CdPt$_5$As [P4/mmm]; RPA@r2SCAN; formation energy from the elements: -0.29 eV/atom
RbBiTe$_2$ [R$\bar{3}$m]; vdW-DF2; volume: 43.2 Å^3/atom